Computed values

According to r²SCAN+rVV10, Ru₂PtNi(010) in C2/m, no. 12 (d_slab = 6.7 Å) has a mean density of states in a window of roughly ±0.2 eV centred on EF of 1.644 states/eV per atom.
At the GGA-PBE level, Fe₂Pt₃Ni(001) in P2/m, no. 10 (d_slab = 19.8 Å) shows a mean density of states in a window of roughly ±0.2 eV centred on EF of 1.028 states/eV per atom, a spin polarization ratio near the Fermi energy of -58.55 % and a highest spin magnetic moment among all atomic sites of 3.123 Bohr magnetons.
At the GGA-PBE level, Pd₄Se(001) in P4̄2₁c, no. 114 (d_slab = 11.3 Å) shows a mean density of states in a window of roughly ±0.2 eV centred on EF of 0.652 states/eV per atom.
According to GGA-PBEsol, rocksalt scandium monoselenide(001) in Fm3̄m, no. 225 (d_slab = 5.4 Å) has a mean density of states in a window of roughly ±0.2 eV centred on EF of 0.520 states/eV per atom.
According to GGA-PBEsol, PtNiSi(110) in F4̄3m, no. 216 (d_slab = 5.8 Å) (remark: doubtful) has a mean density of states in a window of roughly ±0.2 eV centred on EF of 0.260 states/eV per atom.
At the GGA-PBEsol level, the (010) surface of NiAsP in Pca21 (5.6 Å film) (remark: doubtful) shows a mean density of states in a window of roughly ±0.2 eV centred on EF of 0.155 states/eV per atom.
At the GGA-PBE level, RuRh(112̄0) in R3̄m, no. 166 (d_slab = 4.0 Å) shows a mean density of states in a window of roughly ±0.2 eV centred on EF of 1.617 states/eV per atom.
According to RPBE, rutile-type iridium(IV) oxide has a mean density of states in a window of roughly ±0.2 eV centred on EF of 0.515 states/eV per atom.